{"compound": "Ti2Se3", "space_group": "P21/m", "system": "(010) surface, 7.0 Å film", "method": "LDA", "remark": "doubtful: it includes the strain energy of another functional's geometry", "specific surface energy [J m-2]": 0.97}